DFT results

LAK on r2SCAN geometries run on amorphous oxide of In and Ga in the atomic ratio 1:1, O atom (bonded to 1 In and 2 Ga; 3.30 Å from the defect) at an O vacancy with one H 2.5 Å away (charge -1; as H on metal; the missing O was bonded to 3 In; the metals nearest to the vacant site are In at 1.6 Å, In at 1.9 Å, In at 2.2 Å, Ga at 3.2 Å and In at 3.5 Å) (remark: such values missed their lab check; a learned potential made the glass; metals trap two of the electrons, and in HSE06 such forms are almost never as stable as charge +1) finished: electric quadrupole coupling constant C_Q of the O-17 nucleus = 5.87 MHz
HSE06 on r2SCAN geometries run on non-crystalline In–Ga–Zn oxide with [In]:[Ga]:[Zn] = 3:2:1, O atom (bonded to 1 In, 2 Ga and 1 Zn at 1.85 to 2.52 Å), defect-free, quenched sample 3 (remark: such values missed their lab check; a learned potential made the glass) finished: electric quadrupole coupling constant C_Q of the O-17 nucleus = 3.91 MHz